DFT results

HfSSe, sheet, +0.8% uniaxial strain along a shortest lattice vector / DFT-PBE / strain-induced change in total energy 0.594 meV atom⁻¹ / in-plane uniaxial stress (+ tensile, − compressive) 0.607 N/m
wurtzite cadmium sulphide, under biaxial strain of -1% in the (0001) plane / DFT-PBE / strain-induced change in total energy 1.525 meV atom⁻¹ / mean in-plane stress σ∥ (positive = tensile) -0.920 GPa
Pt3Ni3Ge2Si (space group Pm), under biaxial strain of -3% in the (001) plane / PET-OMat-S (machine-learned potential) / strain-induced change in total energy 14.65 meV atom⁻¹ / mean in-plane stress σ∥ (positive = tensile) -6.026 GPa
TaWS2Se2, sheet, -1.6% uniaxial strain in its plane, at right angles to a shortest lattice vector / PET-OMat-S (machine-learned potential) / strain-induced change in total energy 2.143 meV atom⁻¹ / in-plane uniaxial stress (+ tensile, − compressive) -1.344 N/m
Ge3Si (space group P-6m2), -3% uniaxial strain along [0001] / DFT-PBEsol / strain-induced change in total energy 10.18 meV atom⁻¹ / tension-positive uniaxial stress -4.784 GPa
B2NP (space group R3m), under biaxial strain of -0.8% in the (11-20) plane / PET-MAD-S 1.6 (machine-learned potential) / strain-induced change in total energy 1.987 meV atom⁻¹ / mean in-plane stress σ∥ (positive = tensile) -4.567 GPa
cadmium manganese telluride Cd3Mn2Te5 (space group R-3m), under uniaxial strain of +1.5% in the [11-20] direction / MACE-MPA-0 (machine-learned potential) (remark: not the ground state) / strain-induced change in total energy 0.877 meV atom⁻¹ / tension-positive uniaxial stress 0.685 GPa
AgCuTa2O6 (space group R32), +1% uniaxial strain along [0001], other dimensions held / PET-OMat-S (machine-learned potential) / strain-induced change in total energy 0.959 meV atom⁻¹ / tension-positive uniaxial stress 2.621 GPa
BTO (BaTiO3) (space group Amm2), under biaxial strain of +1.2% in the (001) plane / rigid-ion Morse (force field) (remark: doubtful) / strain-induced change in total energy 3.889 meV atom⁻¹ / mean in-plane stress σ∥ (positive = tensile) 3.977 GPa
face-centered tetragonal indium, biaxially strained by +3.6% in the (001) plane, cell otherwise fixed / PET-MAD-S 1.6 (machine-learned potential) / strain-induced change in total energy 14.51 meV atom⁻¹ / mean in-plane stress σ∥ (positive = tensile) 2.290 GPa
hafnium tantalum niobium carbide Hf2Ta3NbC6 (space group Pm), under biaxial strain of -3% in the (001) plane / MACE-MPA-0 (machine-learned potential) / strain-induced change in total energy 45.78 meV atom⁻¹ / mean in-plane stress σ∥ (positive = tensile) -22.05 GPa
HfZrSi2O8 (space group I-4m2), -1.5% biaxial strain in the (001) plane / PET-OMAD-S (machine-learned potential) / strain-induced change in total energy 6.107 meV atom⁻¹ / mean in-plane stress σ∥ (positive = tensile) -6.077 GPa
indium monoselenide (InSe), two-dimensional (2D) nanosheet, uniaxially strained in-plane by +0.8%, normal to a shortest lattice vector / SevenNet-0 (machine-learned potential) / strain-induced change in total energy 0.241 meV atom⁻¹ / in-plane uniaxial stress (+ tensile, − compressive) 0.268 N/m
barium tantalum titanium oxide Ba3TaTi2O9 (space group P4/mmm), under uniaxial strain of -3% in the [110] direction / DFT-PBE / strain-induced change in total energy 10.36 meV atom⁻¹ / tension-positive uniaxial stress -8.140 GPa
SnGeSi2O8 (space group Pm), under biaxial strain of -2% in the (010) plane / DFT (LDA) / strain-induced change in total energy 10.88 meV atom⁻¹ / mean in-plane stress σ∥ (positive = tensile) -10.07 GPa
hafnium zirconium titanium nitride HfZr2Ti3N6 (space group C2/m), under biaxial strain of -1.5% in the (001) plane / PET-OMat-S (machine-learned potential) / strain-induced change in total energy 7.703 meV atom⁻¹ / mean in-plane stress σ∥ (positive = tensile) -7.689 GPa